{"compound": "bare (0001) face of beta-Si3N4", "system": "surface Si atom (bonded to 3 N, and to N of the adsorbate; 0.2 Å below the adsorbate-free surface's top heavy atom; one of 3 alike) beside reacted Ti(NMe2)4 (split into C6H18N3Ti (on N and Si) and C2H6N (on Si)), adsorbed at a surface density of 0.67 × 10¹⁴ per cm²", "method": "r2SCAN+rVV10", "remark": "the surface is metastable, as it has a lower form; other products may be lower", "smallest bonded Si–N distance [angstrom]": 1.72, "maximum Si–N bond length [angstrom]": 1.80, "length of the Si-N bond to the adsorbed species [angstrom]": 1.76}